{"formula": "lanthanum ruthenium germanide LaRuGe3", "sg": "I4mm, #107", "case": "(1 0 0) surface plane, 6.6 Å film", "xc": "HSE03+SOC", "remark": "doubtful: it includes the strain energy of another functional's geometry", "surface energy σ [J/m²]": 1.21}
{"formula": "aluminum silicide Al12Si", "sg": "Im-3, #204", "xc": "HSE06 hybrid DFT", "remark": "doubtful: it includes the strain energy of another functional's geometry", "formation enthalpy [eV per atom]": 0.12}
{"formula": "Co2GaGe", "sg": "Fm-3m", "case": "(110) surface, 8.1 Å film", "xc": "HSE06 hybrid DFT", "remark": "doubtful: it includes the strain energy of another functional's geometry", "surface energy σ [J/m²]": 1.08}
{"formula": "double perovskite InOsCa2O6", "xc": "BEEF-vdW", "remark": "not the ground state", "highest spin moment of any atom [Bohr magnetons]": 2.058}
{"formula": "yttrium zirconium nitride YZr2N3", "sg": "I4/mmm, #139", "case": "O_N (next to 1 Y and 5 Zr), 1 in 15", "xc": "r2SCAN meta-GGA", "lattice parameter along the a axis [angstrom]": 3.314, "c [angstrom]": 14.01, "mean dopant-site bond length (CN = 6) [angstrom]": 2.426, "atomic volume change ΔΩ/Ω0 [%]": 0.154}
{"formula": "Sr-Cu-Ga-Al compound SrCuGa2Al", "sg": "I-4m2, #119", "case": "Ni_Cu, 1 in 5", "xc": "DFT (PBEsol)", "energy of substitution [eV]": -0.12}
{"formula": "Mg-Zn-Al-Ga compound Mg12Zn2AlGa", "sg": "P4/mmm, #123", "xc": "PET-OMat-S (machine-learned potential)", "compression modulus [GPa]": 39}
{"formula": "Y8FeGa2", "sg": "C2/m", "case": "(110) surface, 4.8 Å film", "xc": "r2SCAN meta-GGA", "DOS within ~0.2 eV of EF [states/eV per atom]": 0.959}